DFT results

Task: estimate the r2SCAN result for Ga<sub>3</sub>ZrO<sub>6</sub> (space group Pc, no. 7).
Answer: calculated minimum vertical gap between the valence and conduction bands 2.68 eV

Q: What does r2SCAN give for LiTiO<sub>2</sub> (space group Cm, no. 8)?
A: The calculated minimum vertical gap between the valence and conduction bands is 0.55 eV.